[rev-vdW-DF2//r²SCAN+rVV10] clean Si(001)-(2×1) under −3.0% biaxial strain, reaction As (adatom) + Si (top layer) → As (top layer) + Si (adatom) (an adatom's exchange into the top layer), surface cell area 2.22 nm² (remark: not checked against measurements; a bare dimer is flat rather than buckled in some state): reaction energy = -0.05 eV